With r2SCAN on HSE06 geometries, we obtain for a Re_{Si} center in beta-silicon nitride (charge 0, spin 1/2, about Cs symmetry, nucleus: Si with 4 N at 1.69 to 1.74 Å, 3.03 Å from the atom with the most spin, mean of 2 alike) a spin density integrated over the atom's Voronoi cell of 0.007 electrons.